Simulation summary

With r2SCAN, we obtain for the point defect $\mathrm{Fe_{Ge}}$ in inverse Heusler CoMn$_2$Ge (F-43m) (1 in 8) (remark: doubtful) a substitution energy of 0.27 eV.
Calculations on the point defect $\mathrm{Ti_{V}}$ in Ru$_3$V$_2$ (I4/mmm) (1 in 10) with r2SCAN yield a substitution energy of -0.75 eV.
Calculations on the point defect $\mathrm{Cs_{Ba}}$ in TaHfBa$_2$O$_6$ (Fm-3m) (1 in 8) with HSE06 yield a substitution energy of 1.31 eV.
Calculations on the point defect $\mathrm{Cd_{Al}}$ (site 1 of 2) in Al$_4$Cu$_2$NiRu (Amm2) (1 in 16) with HSE06 (remark: doubtful: it includes the strain energy of another functional's geometry) yield a substitution energy of 1.43 eV.
Calculations on the point defect $\mathrm{Ge_{Ga}}$ in GaZn$_4$Au (P4/mmm) (1 in 4) with r²SCAN+D3(BJ) (remark: doubtful) yield a substitution energy of 0.46 eV.
With r²SCAN+rVV10, we obtain for the point defect $\mathrm{Cl_{O}}$ (site 2 of 4) in ordered Sr$_{0.5}$Ca$_{0.5}$RuO$_3$ (Amm2) (1 in 18) (remark: doubtful: it includes the strain energy of another functional's geometry) a substitution energy of 2.69 eV.
With PET-OMat-S (machine-learned potential), we obtain for the point defect $\mathrm{Co_{Pt}}$ (site 3 of 3) in Pt$_5$Pu (Cm) (1 in 30) a substitution energy of 0.49 eV.
With PBEsol, we obtain for the point defect $\mathrm{C_{P}}$ (site 2 of 2) in ordered LaP$_{0.75}$Sb$_{0.25}$ (Pmmm) (1 in 12) a substitution energy of 4.88 eV.